CdPbF6 [R-3, rhombohedral], +3% biaxial strain in the (0001) plane, other dimensions held by HSE (remark: doubtful: it relaxed to a cell whose proportions differ from the given one's by over 8%) -> lowest optical phonon at the zone centre (negative if imaginary) 47.01 cm⁻¹
YVS4 [I4_1/a, tetragonal] by PBE0-1/3+SOC -> volume 21 Å³/atom
SnSi5 [P3m1], -1.5% biaxial strain in the (0001) plane by HSE -> volume 22 Å³/atom
ZrGe [Fm-3m, cubic] by GGA-PBEsol -> density of states within about 0.2 eV of the Fermi level 0.250 states/eV per atom, mean Fermi velocity 4.722 10⁵ m/s, Drude plasma energy (mean over directions) 2.725 eV, resistivity times mean free path, ρλ (mean over directions) 34.18 10⁻¹⁶ Ω m²
Sc4SnC2Sb [P-6m2] by MACE-MPA-0 (machine-learned potential) (remark: without LO-TO splitting) -> top optical phonon 443 cm-1
Ba2SrCu3O6 [C2/m] by r²SCAN -> shortest distance from O to its first shell of neighbours 1.969 Å, longest distance from O to its first shell of neighbours 1.978 Å
AgZnIn2 [Amm2] by r²SCAN+SOC -> density of states within about 0.2 eV of the Fermi level 0.299 states/eV per atom, mean Fermi velocity 12.22 10⁵ m/s
MgZrSiO5 [Cc] by GGA-PBEsol -> energy of formation -3.0 eV/atom
AgHg2GaTe4 [I-42m, tetragonal] by GW (G0W0 from r²SCAN) -> calculated band gap 0.5 eV
Ta3WMo2 [P4/mmm, tetragonal] by MACE-MPA-0 (machine-learned potential) -> volume 17 Å³/atom
Sr2HfS4 [Pbam, orthorhombic] by PET-OMAD-S (machine-learned potential) (remark: without LO-TO splitting) -> top optical phonon 330 cm-1
Ta2Ga [I4/mmm, tetragonal] by BLYP (remark: doubtful: it includes the strain energy of another functional's geometry) -> energy of formation 0.0 eV/atom